First-principles data

At the r²SCAN+rVV10 level, silicon-carbon-nitrogen-hydrogen glass (24 at.% Si, 48 at.% C, 11 at.% N and 17 at.% H, density 2.018 g/cm³) (remark: a learned potential made the glass) shows a Young modulus of 126 GPa, an average number of nearest neighbors per atom of 3.39, a bond length (mean) of 1.729 angstrom, an energy of formation of 0.122 eV atom⁻¹ and a p of -2.5 GPa.
At the a learned potential level, silicon aluminum yttrium oxynitride glass (Al/(Si+Al+Y) = 0.31, Y/(Si+Al+Y) = 0.18, N/(N+O) = 0.1) shows a mass density (ρ) of 3.067 g/cm3, a number of atoms per unit volume of 75.77 atoms/nm³ and an average cation coordination number of 4.539.
According to r²SCAN+rVV10, In0.43Zn0.32Hf0.25O1.47 glass (remark: a learned potential made the glass) has a mass density (ρ) of 7.266 g/cm3, a Young modulus of 106 GPa, an average cation coordination number of 5.30, a bond length (mean) of 2.097 angstrom and an energy of formation of -2.29 eV atom⁻¹.
At the r²SCAN+rVV10 level, amorphous Si93Zr7 oxynitride with 45% N (remark: a learned potential made the glass) shows a mass density (ρ) of 2.954 g/cm3, a Young modulus of 155 GPa, an average cation coordination number of 4.12, a bond length (mean) of 1.729 angstrom and an energy of formation of -2.05 eV atom⁻¹.